First-principles data

* amorphous InGaZnO4 quenched at 3 K/ps, In atom (bonded to 7 O at 2.14 to 2.43 Å), melt-quench model no. 2, without defects: r2SCAN with semicore states (remark: such values missed their lab check, which had only other elements; a learned potential made the glass; the sign means little, as η is near 1) quadrupole coupling C_Q of ¹¹⁵In -159 MHz
* amorphous In-Ga-Zn oxide (In:Ga:Zn = 2:2:1), In atom (with a share of the trapped electrons; neighbours O at 2.15, 2.18, 2.27, 2.31 and 2.39 Å; nearest metal In at 2.83 Å; 2.74 Å from the defect) at interstitial H (charge -1; as a hydroxyl; nearest metals Ga at 2.4 Å, In at 2.6 Å, In at 2.7 Å, In at 3.2 Å and In at 3.2 Å): DFT (r2SCAN) (remark: such values missed their lab check, which had only other elements; a learned potential made the glass; metals trap two of the electrons, and in HSE06 such forms are almost never as stable as charge +1; includes a lasting rearrangement of the glass) quadrupole coupling C_Q of ¹¹⁵In -261 MHz, field-gradient asymmetry η 0.29
* H interstitial at the asymmetric Σ75 (3 -4 0)/(2 -11 10) grain boundary in bcc Mo (52.2°), site 1 of 210, sorted from most to least stable with an ML potential, 0.67 solute atoms nm⁻²: LAK + Landauer transport (remark: the same calculation in r2SCAN missed its lab check on pure metals' clean boundaries) specific resistance added to the clean boundary's 0.010 fΩ m², specific resistance 1.01 fΩ m², mean electron reflection probability (incident from the (3 -4 0) grain) 53.8 %, mean electron reflection probability (incident from the (2 -11 10) grain) 53.0 %, Landauer conductance per area 0.5295 ×10¹⁵ S/m²
* methylated amorphous SiO2 (a model of SiOCH), with 2.8 Si-CH3 and 1.4 OH per nm², reaction O-H* + Ru(tmm)(CO)3 → O-Ru(CO)3(tmm·H)* (Ru(tmm)(CO)3 = tricarbonyl(trimethylenemethane)ruthenium) at a full inhibitor layer of methanesulfonic acid (bound by MeSO3H + OH* → CH3SO3* + H2O; 0.7 per nm²), 1.45 nm² cell, gas at 10 Pa: transition-state theory on rev-vdW-DF2//r2SCAN+rVV10 (remark: not checked against measurements; one patch of a glass that a learned potential made; the slab may have a lower form; with estimated vibrations) log10 of the rate constant of the reaction from the adsorbed state in s⁻¹ (250 °C) -10.0
* gas-phase reaction Zn(NEtMe)2 → ZnH(NEtMe) + MeN=CHMe: ωB97M-V//PBE0-D3(BJ) (remark: not checked against measurements) activation enthalpy at 298 K (one step) 169.3 kJ/mol, Gibbs energy of activation at 298 K and 1 bar (one step) 171 kJ/mol, Gibbs energy of activation at 500 K and 1 bar (one step) 171 kJ/mol, Gibbs energy of activation at 700 K and 1 bar (one step) 171 kJ/mol
* surface step Al(CH3)2Cl* + TiF4* → Al(CH3)2ClF* + TiF3* on the aluminum-terminated (110) face of Al3Ti: harmonic transition-state theory on rev-vdW-DF2 (remark: this method missed its lab check on barriers; an adsorbate has partly split; only an estimate, as no saddle converged) log10 of the forward rate constant in s⁻¹ (200 °C, per site at unit coverages) 0.9, log10 of the forward rate constant in s⁻¹ (300 °C, per site at unit coverages) 2.8, log10 of the forward rate constant in s⁻¹ (400 °C, per site at unit coverages) 4.2
* tetragonal (P42/nmc) Hf0.5Zr0.5O2 with Yb on 6.25% of the cation sites and compensating vacancies on 1.56% of the O sites, stress-free, one quasi-random Hf15Zr15Yb2O63 cell: r2SCAN+rVV10 volume per cation site 33.30 Å³
* the reaction H2O* + Cl* → HCl* + OH* on Al-terminated RuAl(100): rev-vdW-DF2 O-H distance in the transition state (breaking bond) 2.75 Å, H-Cl distance in the transition state (forming bond) 1.31 Å, magnitude of the transition state's imaginary frequency (rigid slab) 251 cm-1, net Bader charge on the adsorbate in the transition state -1.00 e, zero-point correction to the forward barrier -0.13 eV
* monoclinic Hf0.5Zr0.5O2, space group P21/c, doped with lanthanum (12.5% of cation sites) and containing 3.12% compensating oxygen vacancies, relaxed lattice parameters and positions (zero stress), one Hf14Zr14La4O62 SQS, no configurational averaging: DFT-PBEsol (remark: not checked against measurements) mean optical permittivity 5.04
* amorphous WO3 slab with a surface OH density of 4.1 per nm², modeling the native oxide on tungsten, reaction Ru(cymene)(chd) → Ru(cymene)* + chd (Ru(cymene)(chd) = (1,3-cyclohexadiene)(p-cymene)ruthenium), 1.46 nm² surface unit cell: HSE06-D3(BJ)//r2SCAN+rVV10 (remark: not checked against measurements; its electronic state is in doubt; one patch of a glass that a learned potential made) reaction energy (from the separated reactants to the separated products) 0.46 eV
* wurtzite AlN (space group P63mc), La on Al's site, neutral, 1e20 defects/cm³, averaged over directions: PBEsol (partly with r2SCAN force constants) + T-matrix and Boltzmann transport (remark: the same calculation in r2SCAN missed its lab check; from a small supercell, whose images affect the defect strongly) lattice thermal conductivity at 200 K 122 W/(m K), lattice thermal conductivity at 400 K 82.8 W/(m K), lattice thermal conductivity at 600 K 62.4 W/(m K)
* Si0.5Ge0.5(100)-(2×1), with one H on each dimer atom, band of the torsion of CH3 bonded to N (mixed with the skeletal bend at Hf bonded to three N and Si; motion of the slab's own bonds; 4 modes per cell) at the reacting site after the step Si-H* + Hf(NMe2)4 → Si-Hf(NMe2)3* + HNMe2, 1.2 nm² cell: rev-vdW-DF2 (remark: one random arrangement of the alloy; the product may have lower forms) harmonic wavenumber (intensity-weighted mean) 304 cm-1
* diamond cubic elemental silicon, interstitial arsenic (As_i) diffusion, path: the lowest for long-range travel, charge -1: DFT (r2SCAN) (remark: a rival form or path lies close; this method missed its lab check) migration barrier at a hydrostatic volume change of -1.5% 0.598 eV, migration barrier at a hydrostatic volume change of +1.5% 0.574 eV, migration barrier at +2% biaxial strain in the (001) plane in the most favourable orientation 0.350 eV, migration barrier at -1% strain under uniaxial stress along [110] in the most favourable orientation 0.554 eV, migration barrier at +1% strain under uniaxial stress along [110] in the most favourable orientation 0.593 eV
* SiClCH2CHCH2 adsorbed on Si-terminated CoSi2(111): RPBE//rev-vdW-DF2 (remark: the same calculation in rev-vdW-DF2 missed its lab check) formation energy (against CH4(g), SiH4(g), HCl(g) and H2(g)) 2.47 eV
* cubic elemental rhodium (space group Fm-3m, No. 225), Al_Rh + C_i defect complex, supercell, N_sites = 108: RPBE on rescaled r2SCAN geometries (remark: not checked against measurements; only an order of magnitude, with no vibrational entropy) log10 of the equilibrium pairing constant (the pairs' concentration over the product of the lone atoms', all per host atom, in dilute solution at 100 °C) 2.5, log10 of the equilibrium pairing constant (the pairs' concentration over the product of the lone atoms', all per host atom, in dilute solution at 400 °C) 2.0
* Ga2O3 with an amorphous structure, O atom (bonded to 3 Ga; 3.08 Å from the defect) at an O vacancy holding one H (charge -1; as H on metal; the missing O was bonded to 3 Ga; nearest metals Ga at 1.8 Å, Ga at 1.9 Å, Ga at 2.4 Å, Ga at 3.3 Å and Ga at 3.6 Å): LAK on r2SCAN geometries (remark: such values missed their lab check; a learned potential made the glass; metals trap two of the electrons, and in HSE06 such forms are almost never as stable as charge +1) quadrupole coupling C_Q of ¹⁷O 5.75 MHz
* MoF6* + Si* → MoF5* + SiF* on Si-terminated Mo3Si(110): optB88-vdW//rev-vdW-DF2 (remark: the same calculation in rev-vdW-DF2 missed its lab check) activation barrier from the separately adsorbed reactants 0.78 eV
* Si vacancy on Pt-terminated I4/mmm Pt2Si(101), bulk-truncated surface, most stable termination: DFT (r2SCAN) (remark: this method missed its lab check on pure metals' adatoms; a lower path may exist; this ideal face wouldn't be stable in equilibrium) migration barrier (along [010]) 2.01 eV, activation energy of diffusion, formation plus migration (along [010], stoichiometric crystal at 300 °C) 3.85 eV, migration barrier (across [010]) 2.21 eV, activation energy of diffusion, formation plus migration (across [010], stoichiometric crystal at 300 °C) 4.05 eV
* gas-phase reaction B(iPr)3 → BH(iPr)2 + propene: CCSD(T)//PBE0-D3(BJ) (remark: not checked against measurements) reaction enthalpy at 298 K 118.7 kJ/mol
* zinc-blende aluminium arsenide, molybdenum substituting for aluminum (Mo_Al), charge state +1, 2 unpaired electrons, free-carrier scattering neglected, defect concentration 1 × 10²⁰ cm⁻³: r2SCAN + T-matrix and Boltzmann transport (remark: this method missed its lab check on dopants that give free carriers; the defect's scattering is probably a little low; leaves out scattering by the defect's spin or reorientation) mean phonon-defect scattering rate from the force-constant change alone (0.5 THz) 0.0092 ns⁻¹, mean phonon-defect scattering rate from the force-constant change alone (1 THz) 0.16 ns⁻¹, mean phonon-defect scattering rate from the force-constant change alone (1.5 THz) 0.93 ns⁻¹, mean phonon-defect scattering rate from the force-constant change alone (2 THz) 3.4 ns⁻¹, mean phonon-defect scattering rate from the force-constant change alone (3 THz) 27 ns⁻¹, mean phonon-defect scattering rate from the force-constant change alone (4 THz) 32 ns⁻¹
* AlH(CH3)Cl/γ-TiAl(110) (Al-terminated): optB88-vdW//rev-vdW-DF2 (remark: the same calculation in rev-vdW-DF2 missed its lab check) adsorption energy (negative if bound) -1.77 eV, formation energy (against Al(s), CH4(g), HCl(g) and H2(g)) -2.00 eV
* gas-phase dissociative ionization e⁻ + NMe3 → NMe2⁺ + CH3 + 2 e⁻, parent molecule: trimethylamine: B2GP-PLYP-D3(BJ)//ωB97X-D3(BJ) (remark: this method's mean absolute error is over its lab check's limit; a ground state's spin is unsure; the ion is taken intact, though it has a lower isomer) thermochemical threshold energy at 0 K 12.01 eV
* L12 ZrPt3, crystal structure from r2SCAN: PBEsol + Boltzmann transport with a constant relaxation time (remark: the same calculation in r2SCAN missed its lab check on Hall coefficients for a constant mean free path; the mean Hall coefficient's sign depends on the scattering that is assumed) ordinary weak-field Hall coefficient at 295 K (negative if electron-like) 24.4 ×10⁻¹⁰ m³/C
* interstitial H in a non-crystalline In-Ga-Zn mixed oxide (In:Ga:Zn = 5:1:3 by moles of metal), structure 6, 168 atoms per cell, EF = EC, μ = ½E(H2): DD-PBE0 (remark: a learned potential made the glass; the activation energy is too high, to judge by measurements) lowest formation energy plus long-range migration barrier (charge +1) 0.33 eV